DFT results

CaMn6Ge6 (Immm)
functional: r2SCAN
occupation n_3d per Mn atom: 5.7
centre of gravity of the occupied Mn 3d states with respect to the Fermi energy: -2.77 eV
occupation n_4s per Ge atom: 1.5
centre of gravity of the occupied Ge 4s states with respect to the Fermi energy: -8.97 eV
occupation n_4p per Ge atom: 3.2
centre of gravity of the occupied Ge 4p states with respect to the Fermi energy: -3.39 eV

Bi4As3Se (Pm)
functional: r2SCAN+rVV10
Re ε_r at 633 nm wavelength: -22
optical dielectric constant (imaginary part, 633 nm): 52

Ca2BiPtO6 (P2_1/c)
functional: r2SCAN
modulus of rigidity: 55.8 GPa
modulus of elasticity: 148 GPa
Poisson ratio: 0.33
density: 7.39 g/cm3
modulus of hydrostatic compression: 140 GPa
A_U: 0.52

CsMn2P6O18 (P-1)
functional: r2SCAN+U shifted to the HSE06 gap
static refractive index n(0): 1.68
electronic part of the relative permittivity (ε_el): 2.83
birefringence Δn at long wavelengths: 0.293
Δn at 589 nm: 1.154
energy at which direct absorption first reaches 1 per micrometre: 1.73 eV
calculated blueshift of the absorption onset from the bandgap: 0.01 eV